4H-SiC, doped with 10^20 cm⁻³ Al, grown at 1800 °C with anion share 0.8 by our DFT code (r²SCAN) => log10 of the holes per cm³ 19.40, log10 of the compensating charge per cm³ 15.29, supersaturation -0.234 eV
CaMgO2 [R-3m] by DFT (r2SCAN) => hole self-trapping energy 0.35 eV, depth of the self-trapped hole's level 1.36 eV
BaCaSb [#139] by DFT-PBE => formation energy -0.96 eV/atom
La3C2O2 [#139] by r²SCAN+rVV10 => volume 17.6 Å³/atom
CsY2Te3 [#164] by DFT-PBE => net magnetic moment 0.00 μB/atom
KLuSnO4 [#62] by r²SCAN+rVV10 => formation energy -2.63 eV/atom
0.7 µm layer of doped (1 × 10¹⁵/cm³) AlSb by VASP (PBE) => breakdown voltage 20.2 V, electrons' drift velocity at breakdown 0.613 10⁷ cm/s, field at which holes ionise 10⁴ times per cm 0.304 MV/cm
Si: the Si(001) surface with 3 O and 1 H added, structure da7dd7 by our DFT code (PBEsol) => energy from the start -0.32 eV
HfGeTe [#129] by r²SCAN+rVV10 => formation energy -0.77 eV/atom
Bi3ReO8 [#199] by DFT (r2SCAN) => density 8.05 g/cm³, energy above competing phases -69 meV/atom, cohesive energy 4.63 eV/atom
+0.5% strained Si(111) with a mixed 2:1 SH/H termination by VASP (PBE) => grafting energy -0.247 eV per site, ionisation potential 4.99 eV, electron affinity 4.45 eV
Pt2In3 [P63/mmc] by DFT (r2SCAN) => formation energy -0.55 eV/atom
MgIn2Ga2O7 [P63mc] by DFT (r2SCAN) => net magnetic moment 0.00 μB/atom
K2CoO2 [#72] by r²SCAN+U => computed least direct gap 2.24 eV
HfV2Ga4 [I4/mmm] by DFT (r2SCAN) => formation energy -0.44 eV/atom
LaPdGe [Imm2], (051) surface by DFT (r2SCAN) => surface energy 1.10 J/m2
CeZr3(221) surface [#221] by DFT-PBE (remark: perhaps lowered by a distortion) => surface energy 1.34 J/m2
KBi2CuS4 [#10] by DFT (r2SCAN) => density 5.39 g/cm³, energy above competing phases 25 meV/atom, cohesive energy 3.26 eV/atom
10^18.7 cm⁻³ B-doped Ge–50 at.% Si grown at a temperature of 900 °C by VASP (PBEsol with hybrid band edges) => log10 of the holes per cm³ 18.70, acceptor level 0.0172 eV, supersaturation -0.216 eV
CaLa4N4H [#87] by r²SCAN+rVV10 => net magnetic moment 0.00 μB/atom
Ra3ZrO5 [#123] by DFT (r2SCAN) => net magnetic moment 0.00 μB/atom
CsRbNiF6 [#216] by DFT (r2SCAN) => net magnetic moment 0.00 μB/atom
Ge, doped with 10^20.05 cm⁻³ Ga, grown at 900 °C by HSE (25% exact exchange in Si, 33% in Ge) defect energies with mass action (remark: an upper limit) => log10 of the compensating charge per cm³ 12
ThSnI6 [#11] by r²SCAN+rVV10 => volume 38.0 Å³/atom